a reorganized amorphous HfO2 surface with F after removal of 2.5 O/nm² and addition of 2 F in place of each (simulation cell with a 1.20 nm² cross-section parallel to the surface) was studied in r²SCAN+rVV10 (remark: a rebuilt layer, which a real surface needn't reach; one patch of a glass that a learned potential made; the slab may be too thin), where its shift of the vacuum level from the unmodified surface, relative to the potential deep in the slab equals 0.43 eV.
Within RPBE//r²SCAN+rVV10, initially clean bixbyite In2O3(111) with 6.8 O atoms per nm² each replaced by 2 Cl (simulation cell with a 1.78 nm² cross-section parallel to the surface) (remark: a rebuilt layer, which a real surface needn't reach) is found to have a shift of the vacuum level from the unmodified surface, relative to the potential deep in the slab of 1.31 eV.
silicon (100) surface, initially bare with p(2×2) buckled dimers, with 1.7 × 10¹⁴ H atoms/cm² adsorbed (simulation cell with a 1.18 nm² cross-section parallel to the surface) was studied in HSE06//r²SCAN+rVV10 (remark: r2SCAN+rVV10 missed its lab check on level shifts), where its shift of the vacuum level from the unmodified surface, relative to the potential deep in the slab equals -0.10 eV.
HF-exposed fluorinated α-Al2O3(0001) (starting surface 15.3 bridging F/nm², HF uptake 1.5 per nm²) (simulation cell with a 1.37 nm² cross-section parallel to the surface) was studied in r²SCAN+rVV10 (remark: a rebuilt layer, which a real surface needn't reach), where its shift of the vacuum level from the unmodified surface, relative to the potential deep in the slab equals -0.71 eV.
a rearranged NH2- and NH-terminated amorphous Si3N4 surface at an adsorbed HCl coverage of 1.7 nm⁻² (simulation cell with a 1.16 nm² cross-section parallel to the surface) was studied in HSE06//r²SCAN+rVV10 (remark: a rebuilt layer, which a real surface needn't reach; one patch of a glass that a learned potential made), where its shift of the vacuum level from the unmodified surface, relative to the potential deep in the slab equals 0.52 eV.
Within RPBE//r²SCAN+rVV10, AlN(10-10), with one NH2 on each top Al and one H on each top N, after replacing 2.2 NH2 per nm² by Cl (simulation cell with a 0.93 nm² cross-section parallel to the surface) is found to have a shift of the vacuum level from the unmodified surface, relative to the potential deep in the slab of 0.85 eV.
Within r²SCAN+rVV10, (101)-oriented anatase-phase TiO2 with HF adsorbed on its previously bare surface at an areal density of 3.4 nm⁻² (simulation cell with a 1.16 nm² cross-section parallel to the surface) (remark: a rebuilt layer, which a real surface needn't reach) is found to have a shift of the vacuum level from the unmodified surface, relative to the potential deep in the slab of 0.15 eV.